First-principles data

formula; space group; system; functional; remark; result; experiment
Cu3 Ta1; Pm-3m; -; HSE06; -; heat of formation 0.46 eV/atom; -
Pt8Ga; I4/mmm; -; PET-OMat-S (machine-learned potential); -; "isotropic shear modulus μ (Hill approximation) 45.38 GPa; polycrystalline Young's modulus (Hill) 127.7 GPa; C11 306.7 GPa; C12 167.8 GPa; C13 212.6 GPa; C33 257.0 GPa"; -
Ba1 Pt1 Si1 Zn2; I4mm; in the unit cell of BaPtZn2Ge; PBEsol; -; calculated bandgap energy 0.00 eV; -
La2PtPdP2; P-6m2; -; PBEsol; -; electronic density of states near the Fermi level (within about 0.2 eV) 0.361 states/eV per atom; -
Se1 Te7 Zn8; P3m1; (10-10) biaxial strain, ε = -2%; HSE06; -; calculated bandgap energy 1.60 eV; -
Ge1 O1 Ti2; R-3m; -; r²SCAN; -; "density 6.032 g cm⁻³; nearest-neighbor distance averaged over all atoms 2.291 angstrom; cell length a 2.887 angstrom; unit-cell parameter c 21.09 angstrom; ⟨d⟩ from the O site to its 6 NNs 2.144 angstrom"; -
Ag1 Li1 Mg2; Fm-3m; -; BLYP; -; "electronic density of states near the Fermi level (within about 0.2 eV) 0.351 states/eV per atom; Fermi-surface average of v_F 10.14 10⁵ m/s"; -
In1 Ta3; P4/mmm; +1.6% [001] uniaxial strain; HSE12s; -; calculated bandgap energy 0.00 eV; -
Ba1 Hf1 O8 P2; P-3m1; -; r²SCAN; -; calculated minimum direct energy gap 5.223 eV; -
Ge1 O2; I4/m; -; HSE06; -; "density 5.117 g cm⁻³; nearest-neighbor distance averaged over all atoms 1.873 angstrom; cell length a 9.749 angstrom; unit-cell parameter c 2.858 angstrom; ⟨d⟩ from the Ge site to its 6 NNs 1.893 angstrom"; Ge1 O2 (α): density = 6.239 g/cm³
Ag3 Al2 Ga1 Li3 Sc3; Imm2; -; SCAN; doubtful: it includes the strain energy of another functional's geometry; heat of formation -0.44 eV/atom; -
Cl2 La2 S1 Se1; Pmn2_1; -; PBEsol; -; ε_s 19.5; -